crystal; space group; system; functional; remark; result
hydrolytic Si–N scission mediated by aqueous H₃PO₄ in a Si(OH)₂F-NHSiH₃ cluster representing silicon nitride; -; explicit solvation by 3 further H2O, 1 mol dm⁻³ etchant, by an associative mechanism; LC-ωPBE-D3(BJ)/SMD//B3LYP-D4; "this method missed its lab check; in ωB97M-V/SMD it lies below a neighboring minimum, so is no barrier from that side"; relative Gibbs energy of the third transition state (hydrogen transfer, 25 °C, separated reactants = 0) 28.8 kJ/mol
gas-phase reaction AlEt3(py) → AlEt3 + pyridine; -; py: pyridine; a collision-limit estimate on ωB97M-V//PBE0-D3(BJ); not checked against measurements; "log10 of the upper-bound first-order rate constant (s⁻¹) in the high-pressure limit at 200 °C 6.1; log10 of the upper-bound first-order rate constant (s⁻¹) in the high-pressure limit at 300 °C 8.2; log10 of the upper-bound first-order rate constant (s⁻¹) in the high-pressure limit at 400 °C 9.7"
Rh1 Si1; Pnma, No. 62; (111) surface, outer planes as cut: Rh/Rh/Si/Rh at depths of 0.0/0.2/1.1/1.2 Å, axes: 5.6 × 3.1 × 6.4 Å; r2SCAN+rVV10//rev-vdW-DF2; not checked against measurements; WF 4.5 eV
bare NiAl(110); -; Si atom (bonded to 2 Cl, and to 2 Ni of the surface) of intact adsorbed SiH2Cl2, coverage 1.08 per nm²; RPBE ΔSCF on r2SCAN+rVV10 geometries; "not checked against measurements; partly dissociated, with a bond stretched by over 18%"; Si 2p3/2 core-level shift relative to Si bonded to 2 H and 2 Cl in gas-phase SiH₂Cl₂ after adding the work function of the adsorbate-free surface -2.67 eV